Simulation summary

a free-standing (110) film of 6 cation layers cut from tetragonal (P42/nmc) ZrO2, indexed on a 3.6 × 3.6 × 5.2 Å cell, with 1 HF taken up on each face per 26 Å² cell | LDA on r2SCAN+rVV10 geometries (remark: not checked against measurements; it may have no barrier to the lower form; only metastable) | surface formation energy (mean of both faces, relative to the crystal and free HF at 0 K) 0.55 J m-2 | relative energy ΔE taking the bulk m-phase (P21/c) and isolated HF at 0 K as zero 205.4 meV per cation | reaction energy per HF taken up by the bare film (negative if exothermic) -2.649 eV
(11-20)-cut slab of B4 (wurtzite, P63mc) ZnO with 10 cationic layers and vacuum on both sides, with 1 × (3 O replaced by 2 N) on each face per 29 Å² cell | one-shot HSE06 on r2SCAN+rVV10 orbitals and geometries (remark: not checked against measurements) | surface formation energy (mean of both faces, relative to the crystal and free NH3 and H2O at 0 K) 3.53 J m-2 | energy relative to the bulk wurtzite (P63mc) phase and free NH3 and H2O at 0 K 641.5 meV per cation | E_sub per 2 N replacing 3 O (bare film reference, NH3 source, H2O by-product, negative if favorable) 4.527 eV | change in ionization potential relative to the bare film (from the bulk VBM, averaged over both surfaces) -0.80 eV